Simulation summary

| Compound | Symmetry | Case | Theory | ²⁷Al nuclear quadrupole coupling constant (NQCC) [MHz] | Spin density integrated over the atom's Voronoi cell [electrons] |
|---|---|---|---|---|---|
| alpha-Al2O3 | R-3c, No. 167 | pair made of substitutional N on the O site and substitutional N on the O site (N(O)–N(O)), charge +2, spin 1, about C1 symmetry, nucleus: Al with 5 O at 1.83 to 1.98 Å and 1 N at 2.12 Å, 2.9 Å from the atom with the most spin | DD-PBE0 on HSE06 geometries | 5.19 | 0.033 |